* diamond cubic Si in #227, substitutional tellurium (Te_Si), charge +1, spin 1/2, about Td symmetry, nucleus: Si with 4 Si at 2.36 Å, 4.26 Å from the atom with the most spin, mean of 12 alike: r2SCAN on HSE06 geometries (remark: probably depends on the cell's size; sensitive to the k-mesh) Voronoi atomic spin population ρ 0.002 electrons